DFT results

Compound, System, Theory, Remark, "log10 of the reactive sticking probability at 300 °C, assuming no blocking by the layer"
*MoCl4 → *MoCl3 + *Cl on Mo(321) predosed with oxygen to 10.8 atoms nm⁻², in-plane cell area 1.11 nm², harmonic transition-state theory on rev-vdW-DF2, "this method missed its lab check on clean surfaces' barriers; the layer rearranges into a higher form than its reference, and a lower one may exist; may be too fast, as any rise to the separated fragments isn't counted", 0.0